Calculated properties

Calculations on the ordered Ge$_{2.5}$Si$_{1.5}$C (11$\bar{2}$0) surface (space group R3m) (7.2 Å film) with DFT-PBEsol yield a mean distance to the nearest neighbour of 2.117 Å, a distance between the film's outermost nuclei of 6.788 Å and a shortest distance between two atoms of 1.840 Å.
With DFT-PBE, we obtain for the WVO$_{4}$ (100) surface (space group Cmmm) (6.6 Å film) a mean distance to the nearest neighbour of 1.870 Å, a distance between the film's outermost nuclei of 6.269 Å and a shortest distance between two atoms of 1.759 Å.
With DFT-PBEsol, we obtain for the (11-20) surface of In3GaAlAs5 (space group R3m) (8.4 Å film) a mean distance to the nearest neighbour of 2.515 Å, a distance between the film's outermost nuclei of 7.127 Å and a shortest distance between two atoms of 2.435 Å.
Calculations on the PbBi (010) surface (space group P2$_{1}$/m) (4.5 Å film) with DFT-PBEsol yield a mean distance to the nearest neighbour of 3.129 Å, a distance between the film's outermost nuclei of 2.393 Å and a shortest distance between two atoms of 3.089 Å.
With DFT-PBEsol, we obtain for the RuNiAl$_{2}$ (110) surface (space group P4/mmm) (12.6 Å film) a mean distance to the nearest neighbour of 2.491 Å, a distance between the film's outermost nuclei of 10.53 Å and a shortest distance between two atoms of 2.412 Å.
Calculations on the RhCo (10$\bar{1}$0) surface (space group P6$_{3}$/mmc) (9.0 Å film) with DFT-PBEsol yield a mean distance to the nearest neighbour of 2.506 Å, a distance between the film's outermost nuclei of 7.781 Å and a shortest distance between two atoms of 2.406 Å.
Calculations on the γ-stannous fluoride (001) surface (space group P4$_{1}$2$_{1}$2) (10.2 Å film) with DFT-PBEsol yield a mean distance to the nearest neighbour of 2.089 Å, a distance between the film's outermost nuclei of 8.081 Å and a shortest distance between two atoms of 2.062 Å.
With DFT-PBE, we obtain for the orthorhombic cadmium stannate (010) surface (10.1 Å film) a mean distance to the nearest neighbour of 2.118 Å, a distance between the film's outermost nuclei of 8.701 Å and a shortest distance between two atoms of 2.054 Å.
Calculations on the cuprite-type silver oxide (111) surface (10.9 Å film) with DFT-PBEsol yield a mean distance to the nearest neighbour of 2.045 Å, a distance between the film's outermost nuclei of 9.504 Å and a shortest distance between two atoms of 2.018 Å.
Calculations on the NiAs-type nickel bismuthide (10$\bar{1}$0) surface (7.1 Å film) with DFT-PBEsol yield a mean distance to the nearest neighbour of 2.572 Å, a distance between the film's outermost nuclei of 5.785 Å and a shortest distance between two atoms of 2.489 Å.
Calculations on the (001) surface of BaAg2TiSe4 (space group I222) (4.2 Å film) with DFT-PBEsol yield a mean distance to the nearest neighbour of 2.546 Å, a distance between the film's outermost nuclei of 2.742 Å and a shortest distance between two atoms of 2.425 Å.
Calculations on the SrIn$_{2}$ (10$\bar{1}$0) surface (space group P6$_{3}$/mmc) (8.7 Å film) with DFT-PBEsol yield a mean distance to the nearest neighbour of 3.177 Å, a distance between the film's outermost nuclei of 7.571 Å and a shortest distance between two atoms of 3.018 Å.